Simulation summary

Calculations on Co1 Mn2 Rh5 Ti8 [No. 139] with DFT (r2SCAN) (remark: doubtful: it includes the strain energy of another functional's geometry) yield a ΔH_mix relative to Ti4MnRh3 (P4/mmm) and Ti4MnCo3 (P4/mmm) of -30.68 meV per atom.
With DFT (r2SCAN), we obtain for Ti8Mn2Co5Rh [I4/mmm] (remark: doubtful: it includes the strain energy of another functional's geometry) a ΔH_mix relative to Ti4MnRh3 (P4/mmm) and Ti4MnCo3 (P4/mmm) of -52.14 meV per atom.